GePb₅Te₆ in #12 by DFT-LDA (remark: doubtful) -> me* 0.12 mₑ
MgScAu2 in Fm-3m by DFT (PBEsol) -> electronic density of states near the Fermi level (within about 0.2 eV) 0.502 states/eV per atom, average vF 7.368 10⁵ m/s, direction-averaged ωp 6.527 eV, ⟨ρλ⟩ (orientational average) 9.274 10⁻¹⁶ Ω m²
AgY in #63 by DFT (PBEsol) -> lattice parameter along the a axis 3.681 angstrom, b 10.88 angstrom, c-axis lattice parameter 4.735 angstrom, density 6.892 g/cm^3, mean nearest-neighbour (NN) spacing 2.979 angstrom
Al₂BGaSb₄ in #160 by DFT (PBEsol) -> ΘD (elastic) 286.5 K
BeS₃Zn₂ in #44 by DFT (PBEsol) -> transverse elastic wave velocity in the polycrystal 3.359 km/s, ΘD (elastic) 430.6 K
CuAlTe₂ (copper aluminum ditelluride) in #6, under an applied pressure of 1 GPa by rVV10 -> frequency of the lowest Γ-point optical mode (negative values denote imaginary frequencies) 30.76 cm^-1
GaW in #63 by PET-MAD-S 1.6 (machine-learned potential) -> frequency of the lowest Γ-point optical mode (negative values denote imaginary frequencies) -67.49 cm^-1
Al₄V₂Y in #139, at the lattice parameters of YNb₂Al₄ by DFT-LDA -> electronic density of states near the Fermi level (within about 0.2 eV) 0.628 states/eV per atom
GeMn₂S₄ in #121, at the lattice parameters of Mn₂GeSe₄ by DFT (r2SCAN) (remark: doubtful: it relaxed to a cell whose proportions differ from the given one's by over 8%) -> magnetization M 0.00 μB/atom
Zn2SnSe4 in I-4 by DFT (PBEsol) -> frequency of the lowest Γ-point optical mode (negative values denote imaginary frequencies) 67.95 cm^-1
HfO2 in Pca21, -3% uniaxial strain along [010] by DFT (PBEsol) -> frequency of the lowest Γ-point optical mode (negative values denote imaginary frequencies) 127.9 cm^-1, isotropic average of the lattice thermal conductivity tensor at room temperature 12.11 W/(m K), average lattice thermal conductivity of the isotopically pure crystal at room temperature 12.15 W/(m K); vs measured: unstrained HfO2 (monoclinic, P21/c): thermal conductivity 1.67 W/(m K) (311 K)
Li₃PSe₄ (lithium tetraselenophosphate) in #121 by hybrid DFT (HSE06) -> calculated band gap 2.98 eV
PdScSn in #216 by DFT (r2SCAN) -> density 6.909 g/cm^3, mean nearest-neighbour (NN) spacing 2.762 angstrom, lattice parameter along the a axis 6.380 angstrom, average distance from the Pd site to its 8 nearest neighbors 2.762 angstrom
AlGaN₃Sc in #44 by DFT (PBEsol) -> me* 0.48 mₑ
Cl₃Hg₃N in #6 by HISS+SOC -> calculated band gap 2.32 eV
AgBaBiSr in #216 by BLYP (remark: without LO-TO splitting) -> ω_max(Γ) 87 cm^-1
Ge₂LaPdSi in #107 by HISS -> calculated band gap 0.00 eV
NbY₄Zn₆Zr in #12 by DFT (PBEsol) -> formation enthalpy -0.20 eV per atom
As₃B₇P₂Sb₂ in #160 by DFT (PBEsol) -> frequency of the lowest Γ-point optical mode (negative values denote imaginary frequencies) 63.75 cm^-1
C₂CdSiZr₄ in #187 by DFT-LDA -> electronic density of states near the Fermi level (within about 0.2 eV) 0.535 states/eV per atom
Hf2TaS3Te3 in P3m1 by r²SCAN+rVV10 -> electronic density of states near the Fermi level (within about 0.2 eV) 0.427 states/eV per atom, isotropic shear modulus μ (Hill approximation) 22.88 GPa, Hill Young's modulus EH 55.83 GPa, elastic stiffness coefficient c11 105.2 GPa, elastic stiffness coefficient c12 22.18 GPa, elastic stiffness coefficient c13 10.19 GPa
zinc-blende aluminum nitride, [001]–[110] shear strain: +2.4% by HSE06+BSE -> refractive index at λ = 589 nm from the Bethe–Salpeter equation 2.275; vs measured: unstrained AlN (P63mc): refractive index 2.15 (infrared)
MgPb₃S₅Sn in #160, -1.2% uniaxial deformation along [0001] by DFT (PBEsol) (remark: without LO-TO splitting) -> ω_max(Γ) 274 cm^-1
ordered Sn₀.₅Si₀.₅ in #8 by HISS -> cell volume per atom 26.4 A^3/atom